First-principles data

reaction S(O)H2(g) → H2S(g) + O(g) | B2GP-PLYP-D3(BJ)//ωB97X-D3(BJ) (remark: not checked against measurements) | bond dissociation energy at 0 K: 2.67 eV
gaseous MoI5, name: molybdenum pentaiodide | ωB97M-V//ωB97X-D3(BJ) | Mo 4d share of the extra electron's orbital in the relaxed anion: 62 % | I 5p share of the extra electron's orbital in the relaxed anion: 36 % | root-mean-square radius of the extra electron's orbital in the relaxed anion: 2.0 Å
α-cristobalite SiO2(101) with 4.9 single silanols per nm², band of the bend of OH bonded to Si (the 2nd highest in wavenumber of 3 such; one mode per cell) at the reacting site after the step O-H* + SiMe2(NMe2)2 → O-SiMe2(NMe2)* + HNMe2, 1.6 nm² cell | PBEsol (remark: such values missed their lab check in r2SCAN+rVV10; the product may have lower forms) | harmonic wavenumber: 1070 cm-1
binding of the H2PO2⁻ anion to [Zn(H2O)6]²⁺ yielding [Zn(H2PO2)(H2O)5]⁺ + H2O in water, ligand, in any protonation state: hypophosphite | ωB97M-V/SMD//B3LYP-D4 with 12 explicit outer waters plus a DLPNO-CCSD(T) correction found without them (remark: the same calculation in ωB97M-V/SMD missed its lab check; the method's mean absolute error on like measurements is 2.3 log units) | log10 of the binding constant at 25 °C: 1.8
second intermediate in the aqueous cleavage of the Sn-O bond of Sn(CH3)(OH)2-OSn(OH)2CH3 (a cluster model of a tin-oxo resist) by oxalic acid, 3 further explicit waters, etchant at 1 mol/L, a path on which the metal first binds the new group; at this point: with the bond whole and a new group other than water on the metal | ωB97M-V/SMD//B3LYP-D4 | Sn-O Wiberg bond order (bond to the leaving group): 0.64 | intrinsic atomic orbital charge on the central Sn: 1.83 e | intrinsic atomic orbital charge on the leaving O: -1.05 e
cubic Au [Fm-3m, cubic], O at a vacancy trap site, oxygen with 3 Au in its first coordination shell | r2SCAN | Bader charge of O: -0.81 e | Bader volume of O: 11.6 Å³
gas-phase dissociation GeCl4(py)⁺ (in loosely held pieces) → GeCl4⁺ + pyridine, py: pyridine | ωB97M-V//ωB97X-D3(BJ) (remark: not checked against measurements; DFT may falsely share the charge between the ion's pieces) | dissociation energy at 0 K: 2.57 eV
pristine tungsten (100) surface, one impact of a neutral 8 eV He atom, incident along the normal, on a line that passes 1.87 Å from W at the top and 1.94 Å from W at the top, slab at 0 K | r²SCAN molecular dynamics (remark: not checked against measurements; one trajectory, not a mean) | kinetic energy of the reflected He: 7.34 eV | share of its energy that the reflected He keeps: 91.7 % | exit angle of the reflected He (from the normal): 26 degrees | scattering angle of the reflected He (from its incident direction): 154 degrees
β-Si3N4(0001) with 6.0 NH2 and 6.0 NH per nm², reaction N-H* + SiH(NMe2)3 → N-Si(NMe2)3* + H2 (first ligand exchange), 1.50 nm² cell | ωB97M-V//r²SCAN+rVV10 with a CCSD(T) cluster correction (remark: not checked against measurements; includes a rearrangement after desorption) | desorption energy of the gaseous product: -0.53 eV
hydroxylated (010) β-Ga2O3 (OH coverage: 5.8 nm⁻² terminal, 5.8 nm⁻² bridging), band of the O-H stretch of hydrogen-bonded OH bonded to two Ga (the 4th highest in wavenumber of 4 such; 2 modes per cell), cell covering 1.4 square nanometres | PBEsol | mean length of the stretching bonds: 1.060 Å
the gas-phase reaction Se(iPr)2 → SeH(iPr) + propene | CCSD(T)//PBE0-D3(BJ) (remark: not checked against measurements) | reaction enthalpy at 298 K: 88.8 kJ/mol
reaction RuF2(CO)(g) → RuF(CO)(g) + F(g) | B2GP-PLYP-D3(BJ)//ωB97X-D3(BJ) (remark: not checked against measurements) | bond dissociation energy at 0 K: 4.13 eV